DFT results

| Crystal | Space group | Case | Functional | Remark | Surface formation energy [J/m2] |
|---|---|---|---|---|---|
| PdNi4Cu4 | I4/mmm | (100) surface, 7.6 Å film | PBEsol | - | 2.1 |
| (001)-oriented monoclinic Ni1 O4 V1 surface | #12 | d_slab = 12.0 Å | r2SCAN | doubtful | 0.4 |
| (110)-oriented orthorhombic Co1 Ir3 Si2 surface | #26 | d_slab = 6.9 Å | HSEsol | doubtful: it includes the strain energy of another functional's geometry | 2.7 |
| (110)-oriented tetragonal ordered In₀.₅Ga₀.₅Sb surface | #122 | d_slab = 11.2 Å | HSE06 | - | 0.5 |
| (100)-oriented monoclinic Pd1 Te5 surface | #10 | d_slab = 5.1 Å | r2SCAN+SOC | doubtful: it includes the strain energy of another functional's geometry | 0.3 |
| (100)-oriented tetragonal Ir4 Ru5 surface | #139 | d_slab = 4.0 Å | r2SCAN | - | 3.1 |
| MgCuInTe3 | Cm | (010) surface, 4.4 Å film | PET-OMat-S (machine-learned potential) | - | 0.2 |
| Cs2CaCl2I2 | I4/mmm | (100) surface, 10.8 Å film | PBEsol | - | 0.2 |